Computed values

formula; method; lowest zone-center optical phonon frequency (negative if imaginary) [cm-1]
B32 LiAl; PBEsol; 272.0